{"compound": "K2SnTe3", "space_group": "Cmce, no. 64", "method": "HSE06 hybrid DFT", "theoretical band gap [eV]": 1.64}
{"compound": "Ti7MoS24", "space_group": "Cm, no. 8", "method": "r2SCAN+rVV10", "theoretical band gap [eV]": 0.27}